Simulation summary

Mg4AuIn3 (P4/mmm); r²SCAN; imaginary part of the dielectric constant due to interband transitions at 3 eV: 8.2; imaginary part of the dielectric constant due to interband transitions at 5 eV: 2.4
tetragonal Sr2MgZn2 (P4/mbm); r²SCAN; imaginary part of the dielectric constant due to interband transitions at 0.5 eV: 62; imaginary part of the dielectric constant due to interband transitions at 0.75 eV: 42; imaginary part of the dielectric constant due to interband transitions at 1 eV: 30; imaginary part of the dielectric constant due to interband transitions at 1.25 eV: 19; imaginary part of the dielectric constant due to interband transitions at 1.5 eV: 10; imaginary part of the dielectric constant due to interband transitions at 2 eV: 5.6